Calculated properties

According to PBEsol on HSE06 geometries, Mg substituting for Al complexed with an Al vacancy in wurtzite AlN in P63mc (charge -1, spin 3/2, about Cs symmetry, nucleus: N with 3 Al at 1.86 to 1.89 Å, 3.49 Å from the atom with the most spin, mean of 2 alike) has a ¹⁴N Fermi contact hyperfine constant of 7.07 MHz, a dipolar hyperfine coupling T of ¹⁴N (A∥ = A_iso + 2T) of 9.64 MHz, a CQ(¹⁴N) of 4.15 MHz and a local spin population from Voronoi analysis of 0.647 electrons.